Relaxed structures from a DFT study of a Ga vacancy near the interface of pseudomorphic Al0.5Ga0.5N on GaN(0001)

They can include metastable forms and reference structures, such as a clean host or a free molecule. Learned potentials proposed many of the starting structures, and made any amorphous part.

A periodic cell (Al40Ga119N160, charge +2, net moment 1 μB), relaxed in r2SCAN:
319
Lattice="12.7344 0 0 0 11.0283 0 0 0 25.6158" pbc="T T T"
N 0.03 1.836 0.734
N 6.402 1.807 0.735
N 9.574 1.819 0.675
N 3.215 1.873 0.73
N 1.65 4.588 0.728
N 8.005 4.581 0.681
N 11.184 4.59 0.728
N 6.346 7.309 0.725
N 9.561 7.339 0.727
N 0.011 7.354 0.686
N 1.619 10.114 0.743
N 4.786 10.1 0.695
N 7.964 10.078 0.73
N 11.152 10.1 0.681
N 4.846 4.561 0.752
N 3.221 7.321 0.778
Ga 6.441 3.642 1.222
Ga 4.785 0.903 1.326
Ga 8.007 0.885 1.327
Ga 11.168 0.905 1.328
Ga 9.6 3.649 1.312
Ga 0.043 3.673 1.349
Ga 1.585 6.437 1.347
Ga 7.968 6.424 1.319
Ga 11.162 6.432 1.341
Ga 0.01 9.193 1.334
Ga 6.363 9.16 1.339
Ga 9.572 9.179 1.339
Ga 1.625 0.931 1.356
Ga 3.252 3.709 1.387
Ga 4.783 6.361 1.4
Ga 3.203 9.18 1.354
N 4.806 0.942 3.288
N 7.993 0.877 3.284
N 11.172 0.919 3.29
N 1.668 0.989 3.315
N 9.586 3.646 3.273
N 0.055 3.688 3.308
N 7.922 6.38 3.28
N 11.13 6.435 3.299
N 1.54 6.467 3.301
N 6.329 9.101 3.304
N 0.01 9.223 3.296
N 3.2 9.169 3.311
N 9.55 9.173 3.297
N 3.383 3.927 3.466
N 4.651 6.141 3.469
Ga 0.026 1.848 3.941
Ga 6.42 1.753 3.922
Ga 9.582 1.812 3.932
Ga 8.044 4.579 3.917
Ga 11.176 4.601 3.934
Ga 9.541 7.34 3.933
Ga 12.7 7.391 3.944
Ga 7.946 10.047 3.933
Ga 1.608 10.14 3.936
Ga 4.776 10.09 3.947
Ga 11.143 10.114 3.937
Ga 3.264 1.907 3.971
Ga 1.587 4.673 3.979
N 4.612 4.694 3.999
Ga 6.333 7.248 3.967
Ga 3.11 7.338 3.975
N 4.656 4.666 5.573
N 6.348 1.861 5.838
N 7.923 4.598 5.835
N 9.537 1.842 5.875
N 3.176 1.866 5.894
N 12.719 1.854 5.888
N 1.535 4.632 5.907
N 11.109 4.606 5.88
N 3.125 7.39 5.904
N 6.335 7.352 5.889
N 9.516 7.356 5.878
N 12.696 7.376 5.892
N 1.573 10.137 5.884
N 4.759 10.127 5.886
N 7.932 10.114 5.878
N 11.119 10.12 5.886
Ga 6.307 3.708 6.408
Ga 1.571 0.939 6.533
Ga 4.756 0.932 6.528
Ga 7.954 0.926 6.52
Ga 11.132 0.925 6.531
Ga 3.12 3.707 6.478
Ga 9.53 3.672 6.521
Ga 12.693 3.685 6.542
Ga 7.933 6.444 6.525
Ga 11.113 6.445 6.533
Ga 4.716 6.475 6.478
Ga 3.154 9.226 6.542
Ga 6.346 9.201 6.53
Ga 9.532 9.198 6.529
Ga 12.713 9.213 6.534
Ga 1.539 6.466 6.557
N 3.17 3.703 8.424
N 6.314 3.705 8.376
N 4.745 6.431 8.425
N 1.575 0.937 8.478
N 4.76 0.934 8.463
N 7.933 0.934 8.461
N 11.123 0.931 8.476
N 9.519 3.687 8.46
N 12.707 3.688 8.484
N 7.935 6.44 8.46
N 11.117 6.445 8.479
N 1.562 6.452 8.49
N 3.165 9.208 8.483
N 6.345 9.198 8.47
N 9.528 9.201 8.476
N 12.716 9.207 8.479
Ga 9.531 1.849 9.115
Ga 12.713 1.849 9.127
Ga 3.168 1.861 9.103
Ga 6.343 1.865 9.091
Ga 1.57 4.61 9.112
Ga 4.748 4.609 9.106
Ga 7.922 4.602 9.088
Ga 11.113 4.607 9.124
Ga 3.16 7.365 9.114
Ga 6.34 7.357 9.101
Ga 9.525 7.362 9.122
Ga 12.706 7.371 9.13
Ga 1.571 10.125 9.129
Ga 4.76 10.124 9.121
Ga 7.936 10.12 9.119
Ga 11.123 10.122 9.123
N 6.35 1.856 11.044
N 7.936 4.601 11.039
N 6.348 7.359 11.049
N 9.536 1.848 11.06
N 12.716 1.845 11.075
N 3.172 1.855 11.051
N 1.581 4.604 11.058
N 4.757 4.603 11.052
N 11.12 4.603 11.072
N 3.169 7.36 11.063
N 9.528 7.359 11.07
N 12.718 7.364 11.073
N 1.575 10.119 11.076
N 4.764 10.124 11.064
N 7.939 10.119 11.067
N 11.128 10.119 11.069
Ga 1.582 0.932 11.707
Ga 4.761 0.933 11.708
Ga 7.942 0.932 11.699
Ga 11.124 0.927 11.72
Ga 3.167 3.685 11.715
Ga 6.351 3.687 11.702
Ga 9.527 3.684 11.711
Ga 12.72 3.686 11.706
Ga 1.576 6.441 11.714
Ga 4.761 6.442 11.704
Ga 7.936 6.436 11.707
Ga 11.125 6.443 11.711
Ga 3.172 9.201 11.707
Ga 6.35 9.196 11.713
Ga 9.535 9.2 11.708
Ga 12.717 9.2 11.723
N 7.979 0.945 13.649
N 6.389 3.701 13.65
N 1.618 0.945 13.655
N 4.737 0.909 13.671
N 11.102 0.908 13.681
N 0.023 3.702 13.655
N 3.146 3.665 13.675
N 9.507 3.665 13.674
N 1.553 6.421 13.677
N 7.917 6.418 13.671
N 4.798 6.456 13.652
N 11.164 6.457 13.658
N 3.208 9.214 13.655
N 6.327 9.176 13.675
N 9.572 9.214 13.656
N 12.695 9.179 13.683
Al 3.178 1.845 14.265
Ga 6.36 1.845 14.278
Al 9.541 1.844 14.264
Ga 12.729 1.845 14.278
Al 1.585 4.601 14.265
Ga 4.769 4.602 14.279
Al 7.95 4.601 14.265
Ga 11.134 4.601 14.278
Ga 3.177 7.359 14.278
Al 6.359 7.356 14.264
Ga 9.541 7.358 14.277
Al 12.727 7.358 14.266
Ga 1.587 10.117 14.279
Al 4.769 10.116 14.262
Ga 7.951 10.116 14.276
Al 11.134 10.115 14.268
N 3.15 1.822 16.161
N 9.515 1.822 16.16
N 0.029 1.858 16.237
N 6.395 1.858 16.237
N 1.558 4.579 16.161
N 4.804 4.615 16.238
N 7.923 4.578 16.161
N 11.17 4.614 16.237
N 6.332 7.335 16.16
N 12.7 7.335 16.162
N 3.212 7.372 16.237
N 9.577 7.371 16.236
N 1.621 10.129 16.238
N 4.741 10.094 16.159
N 7.986 10.129 16.236
N 11.108 10.093 16.163
Al 1.596 0.924 16.803
Ga 4.766 0.916 16.808
Al 7.962 0.923 16.803
Ga 11.134 0.917 16.806
Al 0.004 3.681 16.803
Ga 3.175 3.674 16.808
Al 6.371 3.681 16.805
Ga 9.541 3.674 16.806
Ga 1.583 6.431 16.808
Al 4.779 6.438 16.804
Ga 7.949 6.431 16.807
Al 11.146 6.438 16.802
Al 3.188 9.195 16.803
Ga 6.357 9.188 16.806
Al 9.553 9.195 16.802
Ga 12.726 9.188 16.807
N 1.633 0.939 18.702
N 7.998 0.938 18.701
N 0.042 3.696 18.701
N 6.407 3.695 18.704
N 4.814 6.452 18.703
N 11.183 6.453 18.701
N 3.224 9.209 18.703
N 9.59 9.209 18.7
N 4.748 0.898 18.773
N 11.117 0.9 18.77
N 3.158 3.657 18.773
N 9.524 3.657 18.771
N 1.566 6.414 18.771
N 7.931 6.413 18.771
N 6.338 9.17 18.771
N 12.709 9.171 18.771
Ga 0.015 1.842 19.336
Al 3.185 1.834 19.337
Ga 6.38 1.839 19.336
Al 9.553 1.833 19.333
Al 1.595 4.593 19.337
Ga 4.788 4.598 19.337
Al 7.962 4.591 19.336
Ga 11.158 4.598 19.334
Al 0.003 7.349 19.337
Al 6.367 7.348 19.336
Ga 3.195 7.356 19.338
Ga 9.563 7.355 19.333
Ga 1.606 10.113 19.338
Al 4.776 10.104 19.339
Ga 7.97 10.11 19.334
Al 11.145 10.105 19.333
N 3.161 1.816 21.239
N 9.528 1.812 21.233
N 1.572 4.573 21.238
N 7.937 4.571 21.238
N 6.34 7.326 21.237
N 12.714 7.327 21.237
N 4.749 10.084 21.242
N 11.119 10.084 21.232
N 6.409 1.849 21.311
N 0.047 1.853 21.308
N 4.82 4.608 21.312
N 11.191 4.608 21.305
N 3.226 7.365 21.31
N 9.592 7.364 21.304
N 1.637 10.125 21.31
N 7.998 10.119 21.305
Al 1.611 0.918 21.873
Ga 4.774 0.908 21.866
Al 7.978 0.912 21.86
Ga 11.151 0.909 21.858
Al 0.023 3.676 21.87
Ga 3.187 3.668 21.865
Al 6.386 3.672 21.861
Ga 9.561 3.665 21.855
Ga 1.596 6.424 21.873
Al 4.789 6.431 21.868
Ga 7.96 6.427 21.861
Al 11.16 6.431 21.863
Ga 0.005 9.183 21.863
Al 3.197 9.185 21.875
Ga 6.368 9.177 21.867
Al 9.568 9.187 21.862
N 1.656 0.94 23.782
N 4.753 0.893 23.847
N 8.015 0.924 23.767
N 11.132 0.893 23.827
N 9.543 3.648 23.828
N 0.068 3.695 23.777
N 3.174 3.655 23.844
N 6.427 3.684 23.776
N 4.823 6.439 23.779
N 7.934 6.408 23.84
N 11.195 6.449 23.767
N 3.233 9.195 23.783
N 6.342 9.152 23.843
N 9.602 9.203 23.765
N 12.719 9.168 23.832
N 1.578 6.406 23.851
Ga 0.025 1.836 24.388
Al 3.2 1.843 24.417
Ga 6.394 1.818 24.359
Al 9.574 1.824 24.384
Al 1.618 4.589 24.418
Ga 4.803 4.587 24.367
Al 7.991 4.587 24.368
Ga 11.176 4.594 24.381
Al 0.013 7.35 24.396
Ga 3.207 7.342 24.41
Al 6.368 7.334 24.412
Ga 9.573 7.349 24.379
Ga 1.612 10.109 24.394
Al 4.785 10.095 24.402
Ga 7.977 10.091 24.382
Al 11.157 10.102 24.392

A periodic cell (Al40Ga119N160, charge +1), relaxed in r2SCAN:
319
Lattice="12.7344 0 0 0 11.0283 0 0 0 25.6158" pbc="T T T"
N 3.136 1.809 0.69
N 9.513 1.83 0.692
N 12.702 1.815 0.719
N 1.542 4.566 0.688
N 7.887 4.585 0.733
N 11.096 4.587 0.728
N 6.322 7.316 0.736
N 12.723 7.329 0.685
N 9.536 7.353 0.733
N 1.583 10.07 0.73
N 4.754 10.1 0.699
N 7.93 10.112 0.747
N 11.125 10.094 0.684
N 6.329 1.874 0.782
N 4.671 4.54 0.791
N 3.2 7.308 0.778
Ga 1.551 0.88 1.336
Ga 4.736 0.91 1.336
Ga 11.103 0.901 1.333
Ga 9.501 3.665 1.345
Ga 12.682 3.653 1.335
Ga 1.572 6.403 1.331
Ga 11.131 6.427 1.347
Ga 6.337 9.175 1.349
Ga 12.711 9.164 1.336
Ga 7.925 0.932 1.363
Ga 3.072 3.611 1.422
Ga 6.281 3.716 1.416
Ga 4.769 6.348 1.415
Ga 7.949 6.434 1.354
Ga 3.182 9.161 1.359
Ga 9.536 9.196 1.352
N 1.555 0.87 3.287
N 11.099 0.909 3.291
N 4.712 0.971 3.293
N 7.881 0.991 3.32
N 12.692 3.645 3.284
N 9.498 3.687 3.305
N 1.634 6.346 3.287
N 11.158 6.431 3.301
N 8.006 6.474 3.307
N 3.217 9.105 3.315
N 0.003 9.154 3.296
N 6.341 9.184 3.309
N 9.537 9.223 3.307
N 6.186 3.936 3.48
N 4.915 6.164 3.477
Ga 3.092 1.926 3.846
Ga 1.635 4.467 3.843
Ga 9.522 1.849 3.943
Ga 12.7 1.808 3.915
Ga 11.128 4.594 3.931
Ga 0.031 7.312 3.931
Ga 9.59 7.387 3.94
Ga 1.604 10.062 3.928
Ga 4.756 10.124 3.94
Ga 7.936 10.144 3.936
Ga 11.148 10.105 3.935
Ga 6.271 1.913 3.963
N 4.949 4.704 4.005
Ga 7.97 4.675 3.98
Ga 3.214 7.243 3.959
Ga 6.437 7.354 3.979
N 4.909 4.677 5.594
N 3.199 1.877 5.813
N 1.64 4.591 5.81
N 0.011 1.84 5.868
N 6.374 1.871 5.892
N 9.566 1.855 5.892
N 8.023 4.636 5.912
N 11.178 4.607 5.882
N 0.037 7.353 5.88
N 3.218 7.352 5.888
N 6.429 7.399 5.911
N 9.592 7.378 5.893
N 1.617 10.115 5.878
N 4.79 10.133 5.886
N 7.978 10.141 5.886
N 11.167 10.119 5.886
Ga 3.246 3.711 6.402
Ga 1.609 0.937 6.492
Ga 4.776 0.946 6.503
Ga 7.974 0.944 6.527
Ga 11.158 0.927 6.523
Ga 0.038 3.678 6.494
Ga 6.432 3.712 6.476
Ga 9.598 3.688 6.537
Ga 1.621 6.425 6.5
Ga 11.176 6.445 6.526
Ga 4.837 6.478 6.475
Ga 0.023 9.196 6.519
Ga 3.203 9.201 6.52
Ga 6.391 9.235 6.535
Ga 9.572 9.215 6.529
Ga 8.012 6.47 6.553
N 1.618 0.937 8.45
N 3.239 3.708 8.378
N 6.383 3.705 8.43
N 4.806 6.435 8.428
N 4.788 0.937 8.452
N 7.973 0.939 8.477
N 11.162 0.931 8.473
N 0.033 3.688 8.452
N 9.579 3.689 8.482
N 1.616 6.438 8.45
N 11.167 6.446 8.478
N 7.989 6.454 8.491
N 0.022 9.201 8.47
N 3.204 9.198 8.469
N 6.384 9.212 8.48
N 9.568 9.208 8.482
Ga 0.022 1.85 9.102
Ga 3.206 1.869 9.077
Ga 6.378 1.86 9.095
Ga 9.572 1.85 9.117
Ga 1.632 4.602 9.078
Ga 4.801 4.612 9.1
Ga 7.984 4.612 9.107
Ga 11.174 4.606 9.113
Ga 0.029 7.362 9.108
Ga 3.207 7.356 9.092
Ga 6.39 7.37 9.106
Ga 9.58 7.371 9.126
Ga 1.612 10.124 9.105
Ga 4.79 10.129 9.109
Ga 7.976 10.127 9.123
Ga 11.165 10.122 9.115
N 3.199 1.859 11.035
N 1.617 4.601 11.036
N 3.2 7.357 11.05
N 0.013 1.846 11.058
N 9.566 1.848 11.067
N 6.375 1.853 11.053
N 4.788 4.604 11.051
N 7.974 4.604 11.058
N 11.16 4.602 11.067
N 0.022 7.361 11.059
N 6.38 7.364 11.057
N 9.566 7.362 11.077
N 1.605 10.12 11.06
N 4.789 10.125 11.059
N 7.969 10.119 11.074
N 11.16 10.119 11.066
Ga 1.61 0.933 11.69
Ga 4.783 0.934 11.701
Ga 7.969 0.933 11.7
Ga 11.156 0.927 11.712
Ga 0.022 3.685 11.692
Ga 3.197 3.685 11.705
Ga 6.381 3.687 11.698
Ga 9.564 3.685 11.71
Ga 1.609 6.436 11.7
Ga 4.79 6.443 11.698
Ga 7.969 6.442 11.71
Ga 11.162 6.442 11.703
Ga 0.014 9.198 11.71
Ga 3.198 9.199 11.693
Ga 6.375 9.2 11.711
Ga 9.566 9.203 11.707
N 1.632 0.944 13.645
N 0.041 3.7 13.646
N 6.404 3.701 13.649
N 4.813 6.456 13.649
N 3.221 9.212 13.646
N 4.749 0.908 13.668
N 7.994 0.945 13.652
N 11.119 0.907 13.677
N 3.16 3.664 13.67
N 9.526 3.665 13.675
N 1.569 6.418 13.668
N 7.933 6.421 13.675
N 11.182 6.457 13.654
N 6.341 9.177 13.675
N 9.588 9.215 13.658
N 12.711 9.177 13.675
Ga 0.009 1.844 14.271
Al 3.189 1.843 14.26
Ga 6.372 1.845 14.274
Al 9.556 1.843 14.262
Al 1.599 4.6 14.26
Ga 4.782 4.601 14.274
Al 7.964 4.601 14.262
Ga 11.151 4.6 14.273
Al 0.008 7.356 14.26
Ga 3.191 7.357 14.272
Al 6.372 7.357 14.262
Ga 9.558 7.357 14.275
Ga 1.6 10.116 14.271
Al 4.779 10.115 14.258
Ga 7.964 10.116 14.275
Al 11.149 10.114 14.264
N 3.15 1.82 16.157
N 9.515 1.82 16.159
N 0.029 1.856 16.232
N 6.394 1.857 16.234
N 1.558 4.577 16.157
N 4.803 4.614 16.233
N 7.923 4.577 16.159
N 11.171 4.612 16.233
N 6.332 7.334 16.159
N 12.702 7.333 16.157
N 3.213 7.37 16.232
N 9.579 7.37 16.235
N 1.622 10.128 16.232
N 4.741 10.092 16.156
N 7.986 10.128 16.235
N 11.109 10.091 16.16
Al 1.595 0.922 16.8
Ga 4.765 0.914 16.807
Al 7.96 0.923 16.802
Ga 11.132 0.916 16.805
Al 0.002 3.679 16.8
Ga 3.174 3.672 16.806
Al 6.369 3.679 16.803
Ga 9.54 3.672 16.806
Ga 1.583 6.429 16.806
Al 4.778 6.436 16.802
Ga 7.948 6.429 16.808
Al 11.145 6.436 16.801
Al 3.187 9.193 16.801
Ga 6.356 9.186 16.808
Al 9.552 9.193 16.802
Ga 12.726 9.186 16.805
N 1.618 0.935 18.698
N 7.982 0.937 18.7
N 0.025 3.693 18.698
N 6.392 3.693 18.7
N 4.802 6.449 18.7
N 11.168 6.45 18.699
N 3.212 9.206 18.699
N 9.575 9.207 18.7
N 4.735 0.896 18.771
N 11.1 0.898 18.768
N 3.142 3.653 18.77
N 9.507 3.655 18.77
N 1.553 6.411 18.768
N 7.916 6.411 18.771
N 6.325 9.167 18.772
N 12.694 9.168 18.768
Al 3.17 1.83 19.338
Ga 6.364 1.84 19.342
Al 9.534 1.832 19.339
Ga 12.732 1.838 19.335
Al 1.577 4.589 19.337
Ga 4.773 4.596 19.34
Al 7.942 4.589 19.342
Ga 11.138 4.595 19.337
Al 6.352 7.345 19.343
Al 12.721 7.345 19.337
Ga 3.183 7.352 19.34
Ga 9.547 7.353 19.339
Ga 1.591 10.108 19.337
Al 4.762 10.102 19.343
Ga 7.955 10.111 19.341
Al 11.128 10.102 19.335
N 3.133 1.807 21.235
N 9.493 1.812 21.237
N 1.538 4.567 21.234
N 7.9 4.569 21.241
N 6.314 7.322 21.243
N 12.686 7.321 21.234
N 4.726 10.081 21.243
N 11.09 10.08 21.231
N 0.014 1.847 21.301
N 6.379 1.853 21.311
N 4.787 4.605 21.308
N 11.152 4.605 21.304
N 3.203 7.359 21.309
N 9.563 7.363 21.308
N 1.611 10.115 21.304
N 7.971 10.122 21.31
Al 1.578 0.909 21.867
Ga 4.751 0.907 21.877
Al 7.94 0.916 21.878
Ga 11.113 0.906 21.864
Ga 3.155 3.661 21.866
Al 6.348 3.674 21.882
Ga 9.518 3.665 21.874
Al 12.718 3.67 21.867
Ga 1.57 6.42 21.873
Al 4.764 6.422 21.882
Ga 7.932 6.42 21.881
Al 11.13 6.428 21.869
Al 3.174 9.18 21.877
Ga 6.343 9.174 21.88
Al 9.537 9.187 21.871
Ga 12.709 9.176 21.865
N 1.603 0.921 23.767
N 4.721 0.891 23.849
N 7.959 0.936 23.783
N 11.077 0.889 23.828
N 3.117 3.638 23.831
N 0.006 3.685 23.766
N 6.363 3.695 23.791
N 9.477 3.651 23.842
N 1.546 6.399 23.843
N 4.792 6.426 23.791
N 11.158 6.445 23.767
N 3.205 9.187 23.78
N 9.562 9.205 23.77
N 12.68 9.157 23.828
N 7.9 6.403 23.853
N 6.312 9.15 23.851
Al 3.149 1.823 24.401
Ga 6.344 1.846 24.419
Al 9.519 1.828 24.406
Ga 12.711 1.824 24.382
Al 1.561 4.573 24.399
Ga 4.729 4.571 24.418
Al 7.917 4.584 24.428
Ga 11.115 4.589 24.389
Ga 3.181 7.332 24.416
Al 6.337 7.33 24.43
Ga 9.537 7.349 24.393
Al 12.714 7.337 24.399
Ga 1.578 10.09 24.39
Al 4.753 10.096 24.411
Ga 7.94 10.105 24.402
Al 11.12 10.097 24.398

A periodic cell (Al40Ga119N160, charge +1, net moment 2 μB), relaxed in r2SCAN:
319
Lattice="12.7344 0 0 0 11.0283 0 0 0 25.6158" pbc="T T T"
N 0.002 1.84 0.725
N 3.183 1.827 0.666
N 6.365 1.833 0.715
N 9.546 1.839 0.68
N 1.583 4.599 0.666
N 4.774 4.595 0.733
N 7.959 4.599 0.67
N 11.142 4.597 0.724
N 3.178 7.353 0.713
N 6.372 7.352 0.667
N 9.553 7.355 0.724
N 12.731 7.352 0.678
N 1.592 10.108 0.723
N 4.773 10.103 0.679
N 7.96 10.111 0.724
N 11.14 10.11 0.679
Ga 1.595 0.919 1.338
Ga 4.768 0.911 1.324
Ga 7.963 0.922 1.339
Ga 11.136 0.917 1.33
Ga 0.002 3.68 1.338
Ga 3.171 3.667 1.284
Ga 6.372 3.678 1.303
Ga 9.545 3.674 1.326
Ga 1.582 6.431 1.324
Ga 4.78 6.439 1.3
Ga 7.956 6.432 1.324
Ga 11.147 6.437 1.341
Ga 3.185 9.191 1.338
Ga 6.364 9.186 1.326
Ga 9.557 9.195 1.341
Ga 12.726 9.188 1.329
N 2.973 3.552 3.213
N 6.56 3.566 3.232
N 4.779 6.666 3.225
N 1.586 0.91 3.299
N 4.772 0.904 3.293
N 7.963 0.918 3.3
N 11.139 0.921 3.294
N 9.553 3.676 3.292
N 12.728 3.677 3.299
N 1.579 6.436 3.292
N 7.966 6.438 3.293
N 11.143 6.436 3.3
N 3.18 9.192 3.3
N 6.372 9.196 3.293
N 9.556 9.195 3.3
N 12.727 9.19 3.292
Ga 9.553 1.84 3.937
Ga 12.73 1.837 3.932
Ga 11.14 4.603 3.935
Ga 9.56 7.361 3.934
Ga 12.723 7.36 3.938
Ga 1.579 10.102 3.935
Ga 4.776 10.095 3.938
Ga 7.969 10.107 3.935
Ga 11.143 10.115 3.936
Ga 3.19 1.788 3.956
Ga 6.354 1.791 3.956
Ga 1.557 4.627 3.958
Ga 7.993 4.628 3.959
Ga 3.137 7.36 3.956
Ga 6.414 7.368 3.957
N -0.001 1.839 5.889
N 3.183 1.826 5.897
N 6.367 1.826 5.897
N 9.551 1.84 5.891
N 1.584 4.6 5.897
N 7.968 4.6 5.899
N 11.142 4.598 5.89
N 0 7.352 5.893
N 3.174 7.355 5.897
N 6.377 7.357 5.898
N 9.55 7.352 5.891
N 1.588 10.107 5.89
N 4.775 10.107 5.893
N 7.962 10.108 5.89
N 11.143 10.11 5.891
N 4.778 4.593 6.14
Ga 1.58 0.911 6.535
Ga 4.775 0.912 6.545
Ga 7.969 0.911 6.536
Ga 11.142 0.918 6.531
Ga 3.14 3.649 6.536
Ga 6.413 3.649 6.541
Ga 9.562 3.673 6.536
Ga 12.723 3.672 6.535
Ga 1.585 6.436 6.545
Ga 7.966 6.437 6.546
Ga 11.142 6.435 6.534
Ga 4.776 6.484 6.537
Ga 3.178 9.199 6.537
Ga 6.372 9.2 6.537
Ga 9.554 9.19 6.533
Ga 12.73 9.189 6.533
N 1.589 0.917 8.486
N 4.775 0.917 8.49
N 7.96 0.917 8.487
N 11.142 0.919 8.482
N 3.177 3.671 8.489
N 6.375 3.67 8.496
N 9.552 3.676 8.485
N 12.732 3.675 8.486
N 1.59 6.433 8.49
N 4.775 6.44 8.493
N 7.96 6.433 8.49
N 11.142 6.432 8.487
N -0.001 9.19 8.484
N 3.182 9.191 8.488
N 6.368 9.191 8.486
N 9.55 9.189 8.486
Ga 3.182 1.831 9.13
Ga 6.368 1.829 9.134
Ga 9.553 1.838 9.125
Ga 12.731 1.836 9.127
Ga 1.586 4.597 9.13
Ga 4.774 4.593 9.123
Ga 7.967 4.597 9.131
Ga 11.141 4.595 9.129
Ga 3.176 7.355 9.133
Ga 6.373 7.356 9.13
Ga 9.552 7.353 9.13
Ga 12.732 7.354 9.127
Ga 1.587 10.107 9.129
Ga 4.776 10.106 9.129
Ga 7.96 10.107 9.129
Ga 11.143 10.11 9.124
N 3.185 1.838 11.077
N 6.364 1.835 11.083
N 9.552 1.839 11.075
N 12.731 1.836 11.08
N 1.593 4.595 11.077
N 4.772 4.593 11.076
N 7.961 4.596 11.078
N 11.14 4.593 11.081
N 0.001 7.353 11.076
N 3.18 7.35 11.083
N 6.369 7.353 11.077
N 9.548 7.35 11.082
N 1.588 10.107 11.081
N 4.777 10.109 11.077
N 7.956 10.107 11.081
N 11.144 10.11 11.074
Ga 1.591 0.919 11.714
Ga 4.772 0.916 11.725
Ga 7.961 0.918 11.714
Ga 11.14 0.917 11.723
Ga 0 3.675 11.714
Ga 3.181 3.674 11.723
Ga 6.367 3.676 11.713
Ga 9.549 3.673 11.725
Ga 1.588 6.432 11.725
Ga 4.776 6.433 11.713
Ga 7.957 6.432 11.725
Ga 11.143 6.433 11.714
Ga 3.184 9.191 11.715
Ga 6.365 9.189 11.725
Ga 9.552 9.191 11.713
Ga 12.731 9.189 11.724
N 1.623 0.937 13.662
N 4.743 0.9 13.686
N 7.99 0.937 13.663
N 11.111 0.9 13.685
N 0.031 3.694 13.662
N 3.152 3.658 13.685
N 6.398 3.694 13.661
N 9.519 3.657 13.686
N 1.56 6.414 13.686
N 7.927 6.415 13.686
N 4.806 6.45 13.661
N 11.173 6.451 13.663
N 3.214 9.208 13.663
N 6.335 9.172 13.686
N 9.582 9.208 13.662
N 12.702 9.172 13.685
Ga 0 1.838 14.282
Al 3.183 1.838 14.269
Ga 6.368 1.838 14.282
Al 9.551 1.837 14.27
Al 1.591 4.594 14.269
Ga 4.776 4.595 14.282
Al 7.959 4.594 14.269
Ga 11.143 4.595 14.282
Al -0.001 7.352 14.269
Ga 3.184 7.352 14.282
Al 6.367 7.351 14.27
Ga 9.552 7.353 14.282
Ga 1.592 10.11 14.282
Al 4.775 10.109 14.27
Ga 7.96 10.109 14.282
Al 11.142 10.109 14.269
N 3.15 1.819 16.163
N 9.517 1.818 16.163
N 0.029 1.855 16.238
N 6.396 1.855 16.238
N 1.558 4.575 16.163
N 4.804 4.612 16.238
N 7.925 4.575 16.163
N 11.171 4.612 16.238
N 6.333 7.332 16.163
N 12.701 7.332 16.163
N 3.212 7.369 16.238
N 9.579 7.369 16.238
N 1.621 10.126 16.238
N 4.742 10.09 16.163
N 7.988 10.126 16.238
N 11.109 10.09 16.162
Al 1.595 0.921 16.802
Ga 4.766 0.914 16.807
Al 7.963 0.921 16.802
Ga 11.134 0.914 16.807
Al 0.003 3.678 16.802
Ga 3.175 3.671 16.807
Al 6.371 3.678 16.803
Ga 9.542 3.671 16.807
Ga 1.583 6.428 16.807
Al 4.779 6.435 16.803
Ga 7.95 6.428 16.807
Al 11.146 6.435 16.802
Al 3.187 9.192 16.802
Ga 6.359 9.185 16.807
Al 9.554 9.193 16.802
Ga 12.725 9.185 16.807
N 1.626 0.939 18.696
N 7.993 0.939 18.696
N 0.034 3.696 18.696
N 6.401 3.696 18.697
N 4.809 6.453 18.697
N 11.176 6.453 18.695
N 3.217 9.21 18.696
N 9.585 9.21 18.696
N 4.742 0.9 18.766
N 11.109 0.9 18.765
N 3.151 3.657 18.767
N 9.518 3.657 18.766
N 1.559 6.414 18.766
N 7.926 6.414 18.767
N 6.334 9.171 18.766
N 12.701 9.171 18.765
Ga 0.006 1.842 19.332
Al 3.178 1.835 19.332
Ga 6.374 1.842 19.332
Al 9.546 1.835 19.332
Al 1.586 4.592 19.332
Ga 4.782 4.599 19.333
Al 7.954 4.592 19.332
Ga 11.149 4.599 19.332
Al 6.362 7.349 19.332
Al 12.728 7.35 19.331
Ga 3.19 7.356 19.332
Ga 9.558 7.357 19.332
Ga 1.598 10.113 19.332
Al 4.77 10.106 19.331
Ga 7.966 10.113 19.332
Al 11.137 10.107 19.332
N 3.146 1.817 21.226
N 9.515 1.817 21.225
N 1.555 4.574 21.226
N 7.923 4.574 21.227
N 6.331 7.332 21.226
N 12.697 7.332 21.224
N 4.739 10.088 21.224
N 11.106 10.089 21.226
N 0.029 1.856 21.295
N 6.398 1.856 21.297
N 4.805 4.613 21.298
N 11.172 4.613 21.295
N 3.214 7.37 21.296
N 9.582 7.371 21.295
N 1.621 10.127 21.295
N 7.99 10.127 21.295
Al 1.593 0.92 21.859
Ga 4.766 0.912 21.855
Al 7.964 0.921 21.86
Ga 11.133 0.913 21.86
Al 0.001 3.677 21.859
Ga 3.172 3.67 21.856
Al 6.371 3.678 21.859
Ga 9.542 3.67 21.858
Ga 1.58 6.429 21.855
Al 4.779 6.436 21.859
Ga 7.951 6.429 21.855
Al 11.146 6.436 21.861
Al 3.186 9.194 21.859
Ga 6.358 9.186 21.857
Al 9.555 9.193 21.861
Ga 12.724 9.185 21.859
N 1.624 0.938 23.757
N 4.74 0.895 23.818
N 7.995 0.939 23.758
N 11.107 0.9 23.823
N 0.032 3.696 23.757
N 3.147 3.655 23.824
N 6.401 3.696 23.762
N 9.516 3.656 23.821
N 1.554 6.415 23.817
N 7.926 6.414 23.817
N 4.81 6.454 23.761
N 11.177 6.454 23.759
N 3.218 9.212 23.757
N 6.333 9.171 23.82
N 9.586 9.211 23.759
N 12.698 9.171 23.822
Ga 0.003 1.84 24.382
Al 3.179 1.829 24.381
Ga 6.371 1.834 24.373
Al 9.548 1.837 24.392
Al 1.582 4.596 24.381
Ga 4.778 4.598 24.367
Al 7.96 4.596 24.383
Ga 11.146 4.598 24.381
Ga 3.181 7.357 24.372
Al 6.369 7.353 24.382
Ga 9.556 7.356 24.382
Al 12.729 7.352 24.39
Ga 1.594 10.111 24.381
Al 4.772 10.105 24.39
Ga 7.964 10.112 24.382
Al 11.139 10.109 24.392
